crystal, method, remark, result
single Ir adatom on bare Ti-terminated TiN(111), rev-vdW-DF2, the program warned about an electronic state, distance to the nearest Ti atom (at its lowest site) 2.43 Å; height above the clean surface's outermost atom (at its lowest site) 1.82 Å; Bader charge (at its lowest site) -1.21 e; magnitude of its Hirshfeld spin moment (at its lowest site) 0.04 μB
a single Cu adatom on Ti(0001) under 3% of biaxial tension, DFT-PBEsol, -, distance to the nearest Ti atom (at the easiest hop's saddle) 2.49 Å; height above the clean surface's outermost atom (at the easiest hop's saddle) 1.79 Å; magnitude of its Hirshfeld spin moment (at the easiest hop's saddle) 0.03 μB